DFT results

amorphous SiO2 with one OH group to six Si (modelled as Si36O75H6), reaction Si-O + H2O → Si-OH + H-O of one molecule with one Si-O bond, at one 1.62 Å bond picked as typical, with the attacked Si bonded to 4 O, and the leaving O to 2 Si at an angle of 142° to the bond, in the product by r2SCAN+rVV10 (remark: the glass is a bond-switching model) => distance from the attacked Si to the leaving O 3.02 Å, distance from the attacked Si to the molecule's O 1.63 Å, distance from the molecule's O to the transferred H 1.64 Å, distance from the leaving O to the transferred H 0.99 Å
Ga_Al substitutional defect at the Σ5(210)[001] STGB in fcc Al, areal density of 1 Ga per 0.18 nm² of interface, extension normal to the interface at 0 K, in-plane cell vectors frozen, 32-site bicrystal, minimum width 4.0 Å, interfaces 15 Å apart, strain relative to the Ga-free bicrystal length, tensile stress positive by r2SCAN => normal stress (at 12% strain) 6.5 GPa
gas-phase reaction GaCl(NH2)2 → Ga(NH2)2 + Cl by CCSD(T)//PBE0-D3(BJ) (remark: not checked against measurements) => bond dissociation enthalpy at 298 K 442.9 kJ/mol
W(110) (bare) against a-Si₃N₄ terminated by NH₂ at 4.3 per nm² and NH at 4.3 per nm², initial uptake of bis(tert-butylimido)bis(dimethylamido)molybdenum after the inhibitor 3-hexyne (100 Pa; a full layer wherever it stays), 10 Pa precursor partial pressure by transition-state theory on r2SCAN+rVV10 (no better than guessing on published processes) (remark: this method missed its lab check on sticking probabilities; first steps on ideal surfaces, not a film's selectivity; one patch of a glass that a learned potential made; the limits are for a further step that takes 1 s or no time; the slab has a lower form; this approach missed its lab check on selectivity; uptake on W(110) is rough) => lower limit of log10 of the uptake rate on W(110) over that on Si3N4 (150 °C) -46.0, lower limit of log10 of the uptake rate on W(110) over that on Si3N4 (250 °C) -40.0, lower limit of log10 of the uptake rate on W(110) over that on Si3N4 (350 °C) -35.9, upper limit of log10 of the uptake rate on W(110) over that on Si3N4 (150 °C) -44.0, upper limit of log10 of the uptake rate on W(110) over that on Si3N4 (250 °C) -35.9, upper limit of log10 of the uptake rate on W(110) over that on Si3N4 (350 °C) -30.4
amorphous Si₄₀O₄₀N₁₈C₁₀H₁₄ cell representing SiOCN with 11 at.% H, reaction Si-N + HCl → Si-Cl + H-N of one molecule with one Si-N bond, at one 1.72 Å bond picked as typical, with the attacked Si bonded to 2 O and 2 N, and the leaving N to 3 Si at angles of 122° and 127° to the bond, before the molecule comes by r2SCAN+rVV10 (remark: the glass is a bond-switching model) => Bader charge of the attacked Si 3.18 e, Bader charge of the leaving N -2.30 e
MoCp adsorbed on Mo(111) by r2SCAN+rVV10//rev-vdW-DF2 (remark: the same calculation in rev-vdW-DF2 missed its lab check) => formation energy (against Mo(s), CH4(g) and H2(g)) 3.80 eV
transition state in the aqueous cleavage of the In-N bond of [In(OH)3-NH2]⁻ (a cluster model of InN in an alkali) by acid hydrolysis with H3O⁺, 3 further explicit waters, etchant at 1 mol/L, hydrolysis; at this point: In-N breaks by B3LYP-D4/C-PCM => In-N distance (bond to the leaving group) 2.985 Å, magnitude of the imaginary frequency 164 cm-1
superlattice of alternating rutile TiO₂ and SiO₂ layers in the (101) orientation, 2 + 1 cation layers per period, relaxed at zero stress, P21/c, referred to the ideal rutile unit cell axes by LDA (remark: the same calculation in r2SCAN+rVV10 missed its lab check; undoped rutile TiO2 comes out much too soft) => soft-mode frequency along a 181 cm-1, soft-mode frequency along b 210 cm-1, soft-mode frequency along c 242 cm-1, soft-mode share of the ionic permittivity along a 0.26, soft-mode share of the ionic permittivity along b 0.62, soft-mode share of the ionic permittivity along c 0.43
parallel bilayer of BN midway between Ab Bc and Ab Ca stacking, +2% equibiaxial strain, bottom-up stacking notation, uppercase anions by HSE06-D3(BJ) on r2SCAN+rVV10 geometries (remark: not checked against measurements; sensitive to the layer spacing, which this method didn't relax) => energy relative to Ab Bc stacking 3.87 meV per unit cell
a-InGaZnO (In:Ga:Zn = 2:1:3), In atom (bonded to 5 O at 2.07 to 2.20 Å) (the lower in coupling of 2 such), defect-free, melt-quenched sample 2 by r2SCAN with semicore states (remark: such values missed their lab check, which had only other elements; a learned potential made the glass) => quadrupole coupling C_Q of ¹¹⁵In -86 MHz
bare Ru(0001), reaction HfCpCl3 → Hf(C5H5)Cl2* + Cl* (HfCpCl3 = trichloro(cyclopentadienyl)hafnium) at a full inhibitor layer of aniline (bound by aniline → C6H6N* + ½ H2; 1.9 per nm²), less one molecule per cell,, 1.57 nm² cell, gas at 10 Pa by transition-state theory on r2SCAN+rVV10 (remark: not checked against measurements; an unconfirmed saddle; the product can fall back, so it assumes a further step that takes 1 s; with estimated vibrations) => log10 of the net rate per site in s⁻¹, ignoring competing reactions (150 °C) 4.0, log10 of the net rate per site in s⁻¹, ignoring competing reactions (250 °C) 3.7, log10 of the net rate per site in s⁻¹, ignoring competing reactions (350 °C) 3.3
(3NH₂ + NH₃)/AlN(0001) with one adsorbate on each top-layer Al, F atom (no bond to the surface; accepting 3 H bonds from N) of reacted XeF2 (split into Xe (with no bond to the surface), F (with no bond to the surface) and F (on Al)), at a coverage of 1.00/nm² by r2SCAN on r2SCAN+rVV10 geometries (remark: the slab has an unscreened polarization field; other products may be lower) => Bader charge of F (ground state) -0.81 e, Bader charge of F (with the core hole, counting its charge) -0.01 e, adsorbate's gain of Bader electrons with the core hole (which overstates the charge transfer) 0.19
α-cristobalite SiO2(101) with 4.9 single silanols per nm², reaction O-Mg(C5H5)* + NH3 → O-Mg(NH2)* + CpH (co-reactant's ligand exchange; following O-H* + MgCp2 → O-Mg(C5H5)* + CpH; the grafted Mg is bonded to one O and one OH of the surface), 1.63 nm² cell by r2SCAN+rVV10 (remark: not checked against measurements) => adsorption energy before reaction (negative if bound) -1.13 eV, reaction energy (from the separated reactants to the separated products, at the best site found) 1.19 eV
silicon, Ti interstitial, charge +1, spin 3/2, about Td symmetry, nucleus: Si with 4 Si at 2.36 Å, 8.06 Å from the atom with the most spin, mean of 24 alike by r2SCAN on HSE06 geometries (remark: the isotropic part lacks core polarization) => isotropic ²⁹Si hyperfine coupling a -1.49 MHz, axial ²⁹Si hyperfine coupling b (A∥ = a + 2b) -0.05 MHz
amorphous Si₂₈B₂₄N₅₄C₈H₁₀ cell representing SiBCN with 8 at.% H, reaction B-C + HF → B-F + H-C of one molecule with one B-C bond, for a single B–C bond of 1.57 Å chosen as representative, the attacked B having 2 N and 1 C nearest neighbours and the leaving C having 2 B and 2 Si, at 108°, 113° and 114° to the bond by rev-vdW-DF2 on r2SCAN+rVV10 geometries (remark: the same calculation in r2SCAN+rVV10 missed its lab check on reaction energies; the glass is a bond-switching model; this glass's gap and easiest reactions may be those of defects; the molecule splits at another bond first) => reaction energy (from the free gas and the empty glass, negative if favourable) -0.71 eV
SiICH₂CHCH₂* → CH₂CHCH₂* + SiI* on Ni-terminated δ-Ni₂Si(100) (b < a < c) by harmonic transition-state theory on RPBE//rev-vdW-DF2 (remark: a bond is so stretched that an adsorbate may be little more than its pieces; the saddle has no imaginary mode on a rigid slab; an earlier saddle may be higher) => log10 of the backward rate constant in s⁻¹ (300 °C, per site at unit coverages) 6.4